First-principles data

## Cu2SnCl6 [R3], +1.5% (0001) biaxial strain
r2SCAN+D3(BJ) results
lowest optical phonon at the zone centre (negative if imaginary): 64.08 cm⁻¹